{"formula": "orthorhombic Tm2BaS4", "sg": "#62", "xc": "r2SCAN+rVV10", "ΔE(VB1–VB2) [eV]": 0.03}
{"formula": "tetragonal Ga3PdRh4", "sg": "#123", "xc": "r2SCAN", "Rh–Ga nearest-neighbor distance [angstrom]": 2.57, "Rh–Pd nearest-neighbor distance [angstrom]": 2.67}
{"formula": "monoclinic InPt2Mg2", "sg": "#15", "xc": "r2SCAN", "density of states at the Fermi level with spin-orbit coupling [per eV per atom]": 0.25}
{"formula": "CaNbO4", "sg": "P-1", "xc": "r2SCAN", "rigidity modulus [GPa]": 38.6, "elastic modulus (E) [GPa]": 102, "Poisson's ratio ν": 0.33, "calculated density [g cm⁻³]": 3.86, "bulk modulus (K) [GPa]": 86.9, "AU": 3.8}
{"formula": "trigonal TiPuKO6", "sg": "#163", "xc": "r2SCAN", "Ti–O nearest-neighbor distance [angstrom]": 1.97, "Pu–O nearest-neighbor distance [angstrom]": 1.99, "K–O nearest-neighbor distance [angstrom]": 2.75}
{"formula": "Sr3Mn2CmO8", "sg": "Amm2", "xc": "HSE06", "calculated band gap [eV]": 0.00}
{"formula": "Nb6WSn", "sg": "Pm-3", "xc": "r2SCAN", "unscreened intraband plasma energy [eV]": 3.22, "lowest plasmon energy ħω_pl [eV]": 20.50, "plasmonic FOM (−Re ε/Im ε) at 633 nm": 0.21, "solar-weighted absorptance of an optically thick sample [%]": 34, "visible light transmittance of a 10 nm film [%]": 16, "mean interband ε″ (800–2500 nm)": 71}
{"formula": "cubic AuAgPdMg", "sg": "#216", "xc": "r2SCAN", "interband imaginary permittivity ε″ at 0.5 eV": 57, "interband imaginary permittivity ε″ at 0.75 eV": 12, "interband imaginary permittivity ε″ at 1 eV": 5.0, "interband imaginary permittivity ε″ at 1.25 eV": 2.8, "interband imaginary permittivity ε″ at 1.5 eV": 2.0, "interband imaginary permittivity ε″ at 2 eV": 6.4}
{"formula": "CaFe2P2", "sg": "I4/mmm", "xc": "r2SCAN", "calcium 3d density of states at the Fermi energy per eV per calcium atom": 0.040, "iron 3d density of states at the Fermi energy per eV per iron atom": 0.20, "phosphorus 3p density of states at the Fermi energy per eV per phosphorus atom": 0.036}
{"formula": "monoclinic Cs3Se2O8", "sg": "#5", "xc": "r2SCAN", "energy above hull (E_hull) [meV per atom]": 72, "cohesive energy (E_coh) [eV per atom]": 3.58, "calculated density [g cm⁻³]": 4.19}
{"formula": "tetragonal Ru4Mg4Y5", "sg": "#87", "xc": "r2SCAN", "average QTAIM charge of Y [e]": 1.42, "average QTAIM charge of Mg [e]": 1.34, "average QTAIM charge of Ru [e]": -3.11}
{"formula": "Ti4CuAu3", "sg": "P4mm", "xc": "r2SCAN", "rigidity modulus [GPa]": 67.2, "elastic modulus (E) [GPa]": 176, "Poisson's ratio ν": 0.31, "calculated density [g cm⁻³]": 10.8, "bulk modulus (K) [GPa]": 154, "AU": 1.1}